Computed values

## fluorinated α-Al2O3(0001), θ(F) = 15.3 nm⁻², ligand transfer F* + B(CH3)3 → CH3* + BF(CH3)2, which hands CH3 to a top Al atom (originally bonded to 3 O and 3 F), cell area 1.37 nm²
HSE06-D3(BJ)//r2SCAN+rVV10 results
remark: r2SCAN+rVV10 missed its lab check on barriers; a surface atom is also pulled from its site; the product has a lower form
overall barrier (largest rise from any state to a later one, desorption included): 2.95 eV

## O in-diffusion at Ru(10-15) (stepped surface), most weakly bound O adatom at a coverage of 4.9 atoms/nm² (5 per cell), the rest remaining adsorbed, from its most stable surface site to its most stable subsurface site within 2.15 Å of the surface
rev-vdW-DF2 results
remark: not checked against measurements
overall barrier (without zero-point energy): 2.19 eV
zero-point correction to the barrier: -0.01 eV
rate prefactor (300 °C): 6.5e+12 s⁻¹

## out-diffusion of O at the C54-TiSi2(131) surface terminated by both Si and Ti, axes a < b < c, the most weakly bound atom of an adsorbed layer of 5.4 O atoms/nm² (4 per cell), with the others left on the surface, from its most stable site up to 2.15 Å deep to that on the surface
BEEF-vdW on rescaled rev-vdW-DF2 geometries results
remark: not checked against measurements; metastable, as a structure with another adatom moved lies lower; a lower route may have been missed; the saddle leads to a state with another adatom moved
overall barrier (without zero-point energy): 0.06 eV

## GaF3(01-12) with one added GaF3 unit, ligand transfer F* + HCl → Cl* + HF, which hands Cl to the added Ga atom (originally bonded to 6 F), 2.01 nm² cell
ωB97M-V//r2SCAN+rVV10 results
remark: r2SCAN+rVV10 missed its lab check on barriers; a barrierless path may exist; a surface atom is also pulled from its site; the product has a lower form; the saddle may be that of another motion
overall barrier (largest rise from any state to a later one, desorption included): 1.32 eV

## outward migration of nitrogen at the Si/Ti-terminated (0001) surface of Ti5Si3, from the preferred subsurface site in the top 2.15 Å to the preferred adsorption site, at 2.1 N atoms per nm²
BEEF-vdW on rescaled rev-vdW-DF2 geometries results
remark: not checked against measurements
overall barrier (without zero-point energy): 2.12 eV

## (110) face of GaAs with no preadsorbed species, etch step (*As)2(*AsH)GaF → the surface without it + GaF(g) (GaF leaving; once the site has reacted with 1 HF), in-plane cell area of 1.35 nm²
HSE06-D3(BJ)//r2SCAN+rVV10 results
remark: not checked against measurements; a spin crossing wasn't calculated; it's only for a move to another site; the saddle may be that of another motion
overall barrier (largest rise from any state to a later one, desorption included): 2.83 eV

## non-crystalline AlOF, ligand transfer F* + SiHCl(CH3)2 → Cl* + SiHF(CH3)2, which hands Cl to a top Al atom (originally bonded to 4 F and 2 O), cell area 1.39 nm²
HSE06-D3(BJ)//r2SCAN+rVV10 results
remark: r2SCAN+rVV10 missed its lab check on barriers; a more strongly bound state lies off this path; one site of one small amorphous model; the starting site has a lower form
overall barrier (largest rise from any state to a later one, desorption included): 1.23 eV

## diffusion of C toward the bulk at the Ni/Si-terminated NiSi(010) surface, axis order b < a < c, 1.7 nm⁻² of C, most stable site (depth ≤ 2.15 Å) to most stable site (depth 2.15–4.3 Å)
BEEF-vdW on rescaled rev-vdW-DF2 geometries results
remark: not checked against measurements; a host atom moved far off its site; the saddle leads to a state with a displaced host atom
overall barrier (without zero-point energy): 1.61 eV

## outward C diffusion at ScSi(010) (Sc-terminated), axis convention c < a < b, Γ_C = 1.7 nm⁻², subsurface (0–2.15 Å) to surface, between the most stable sites
RPBE on rescaled rev-vdW-DF2 geometries results
remark: not checked against measurements; a host atom moved far off its site; run without spin, though it may be magnetic
overall barrier (without zero-point energy): 1.19 eV

## fluorinated wurtzite ZnO(10-10) with 11.9 F/nm², ligand transfer F* + CH3COCl → Cl* + CH3COF, which hands Cl to a top Zn atom (originally bonded to 4 F and 1 O), cell area 1.34 nm²
r2SCAN+rVV10 results
remark: this method missed its lab check on barriers; a higher saddle may lie on the way; a more strongly bound state lies off this path; the barrier may be largely the molecule's release from another site; the surface is metastable, as it has a lower form
overall barrier (largest rise from any state to a later one, desorption included): 0.42 eV

## hydroxylated β-Ga2O3(010) surface (5.8 terminal OH nm⁻², 5.8 bridging OH nm⁻²), reaction O-H* + MgCp2 → O-Mg(C5H5)* + CpH (first ligand exchange), surface supercell of 1.37 nm²
HSE06-D3(BJ)//r2SCAN+rVV10 results
remark: r2SCAN+rVV10 missed its lab check on barriers; a higher saddle may lie on the way; the path ends above the lowest product, and the step's own rise may be far lower
overall barrier (largest rise from any state to a later one, desorption included): 0.76 eV

## bixbyite In2O3(111) ALD starting surface with 3.4 bridging hydroxyls (OH) per nm², reaction O-H* + SnMe(NMe2)3 → O-SnMe(NMe2)2* + HNMe2 (first ligand exchange), surface supercell of 1.78 nm²
rev-vdW-DF2//r2SCAN+rVV10 results
remark: r2SCAN+rVV10 missed its lab check on barriers; a barrierless path may exist; the path ends above the lowest product, and the step's own rise may be far lower; the saddle may be that of another motion
overall barrier (largest rise from any state to a later one, desorption included): 0.78 eV

## hydroxylated monoclinic ZrO2 (-111) with a bridging OH density of 4.5 nm⁻², reaction O-H* + Zr(OtBu)4 → O-Zr(OtBu)3* + tBuOH (first ligand exchange), simulation cell of area 1.33 nm²
r2SCAN+rVV10 results
remark: this method missed its lab check on barriers; the path ends above the lowest product, and the step's own rise may be far lower
overall barrier (largest rise from any state to a later one, desorption included): 1.67 eV

## CuCl (110) surface, ligand transfer Cl* + Zn(C2H5)2 → C2H5* + ZnCl(C2H5), which hands C2H5 to a top Cu atom (originally bonded to 3 Cl), cell area 1.60 nm²
rev-vdW-DF2//r2SCAN+rVV10 results
remark: r2SCAN+rVV10 missed its lab check on barriers; other bonds change too; the product has a lower form; the saddle may be that of another motion; the whole slab distorted, so it may not be the real surface
overall barrier (largest rise from any state to a later one, desorption included): 1.19 eV

## α-AlF3(01-12), six-coordinated site, ligand transfer F* + BBr3 → Br* + BFBr2, which hands Br to a top Al atom (originally bonded to 6 F), cell area 1.92 nm²
RPBE//r2SCAN+rVV10 results
remark: r2SCAN+rVV10 missed its lab check on barriers; a more strongly bound state lies off this path
overall barrier (largest rise from any state to a later one, desorption included): 0.63 eV

## hydroxylated HfO2 (monoclinic) (-111), 2.3 terminal + 2.3 bridging OH/nm^2, reaction O-H* + TaCl5 → O-TaCl4* + HCl (first ligand exchange), surface supercell of 1.31 nm²
rev-vdW-DF2//r2SCAN+rVV10 results
remark: r2SCAN+rVV10 missed its lab check on barriers; other bonds change too; the path ends above the lowest product, and the step's own rise may be far lower; the saddle may be that of another motion
overall barrier (largest rise from any state to a later one, desorption included): 1.64 eV

## α-cristobalite SiO2(101) surface with 4.9 single silanol groups/nm², reaction O-In(NMe2)2* + NH3 → O-In(NH2)(NMe2)* + HNMe2 (co-reactant's ligand exchange; following O-H* + In(NMe2)3 → O-In(NMe2)2* + HNMe2; the grafted In is bonded to one O and one OH of the surface), simulation cell of area 1.63 nm²
rev-vdW-DF2//r2SCAN+rVV10 results
remark: r2SCAN+rVV10 missed its lab check on barriers; a barrierless path may exist; a higher saddle may lie on the way; a lower path may exist; the path ends above the lowest product, and the step's own rise may be far lower; the saddle covers only a later part of the step; the starting surface has a lower form
overall barrier (largest rise from any state to a later one, desorption included): 1.42 eV

## outward diffusion of O at the Ti(0001) surface, 1.9 O atoms/nm², from its most stable site up to 2.15 Å deep to that on the surface
BEEF-vdW on rescaled rev-vdW-DF2 geometries results
remark: the same calculation in rev-vdW-DF2 missed its lab check; magnetic, but relaxed without spin
overall barrier (without zero-point energy): 0.76 eV

## mixed OH- and H-terminated Ge(100)-(2×1), one of each on every dimer, OH all on one side of the dimer row, reaction O-H* + ZrCp(NMe2)3 → O-Zr(C5H5)(NMe2)2* + HNMe2 (first ligand exchange), surface supercell of 1.28 nm²
RPBE//r2SCAN+rVV10 results
remark: r2SCAN+rVV10 missed its lab check on barriers; no saddle was found; the barrier from the intact adsorbed state is unknown
overall barrier (largest rise from any state to a later one, desorption included): 0.00 eV

## outward diffusion of F at the Al-terminated θ-CuAl2(001) surface, 1.4 F atoms/nm², from its most stable site up to 2.15 Å deep to that on the surface
RPBE on rescaled rev-vdW-DF2 geometries results
remark: not checked against measurements
overall barrier (without zero-point energy): 0.66 eV

## inward diffusion of S at the stepped Ir(211) surface, 1.4 S atoms/nm², from its most stable site on the surface to that up to 2.15 Å deep
r2SCAN+rVV10 on rescaled rev-vdW-DF2 geometries results
remark: not checked against measurements; the saddle leads to a state with a displaced host atom
overall barrier (without zero-point energy): 4.30 eV

## H in-diffusion at Rh(211) (stepped surface), weakest-bound H_ads of 7 per cell (9.9 atoms nm⁻²), starting in the first 2.15 Å below the surface and ending 2.15–4.3 Å below it, both at minimum-energy sites, coadsorbates staying on the surface
r2SCAN+rVV10 on rescaled rev-vdW-DF2 geometries results
remark: not checked against measurements; the slab may have a lower magnetic state
overall barrier (without zero-point energy): 0.48 eV